Simulation summary

the hydrogen interstitial (H_i) in the vicinity of the Si(001)–SiO$_{2}$ interface (structural model 2) (1.3 Å into the Si from interface 1, bonded to 2 Si at charge +1, bonded to 1 Si at charge -1) was studied in TASK (remark: one site in one model; shallow levels aren't counted), where its stable charge with the Fermi level at the VBM of Si equals 1 e and its stable charge with the Fermi level at the CBM of Si equals -1 e.